Task: estimate the PBE+rVV10L result for trigonal HfZr₂CN₂ (No. 156) (-3% biaxial strain in (11-20), no Poisson relaxation).
Answer: theoretical Eg 0.0 eV